First-principles data

crystal	system	functional	remark	Q_Bader of O (ground state) [e]	q_Bader(O) with the core hole (hole charge included) [e]
α-cristobalite SiO2(101) with 4.9 single silanols per nm²	surface O atom (bonded to Si, and to B of the adsorbate; 0.3 Å below the adsorbate-free surface's top heavy atom) beside the adsorbed product of the step O-BCl2* + NH3 → O-BCl(NH2)* + HCl (earlier: BCl3 binds at O-H and loses Cl as HCl), coverage 0.61 per nm²	r²SCAN on r²SCAN+rVV10 geometries	the product may have lower forms	-1.62	-0.91